First-principles data

Calculations on C6H4SBr2 (P2_1/c, monoclinic) with hybrid DFT (HSE06) yield a computed E_gap of 4.0 eV.
With DFT (r2SCAN), we obtain for Li5SnP3 (C2/c) a formation energy of -0.6 eV per atom.
Calculations on Sn2Ga2O7 (P2_1/c, monoclinic) with r2SCAN+rVV10 yield a ρ of 5.49 g/cc, a formation energy with respect to competing phases of 259 meV per atom and a cohesion energy of 4.73 eV per atom.
With DFT (r2SCAN), we obtain for Hg2Mg5Ba (Immm, orthorhombic) a ρ of 5.21 g/cc, a formation energy with respect to competing phases of 0 meV per atom, a cohesion energy of 1.72 eV per atom and a DOS(EF) of 0.49 per eV per atom.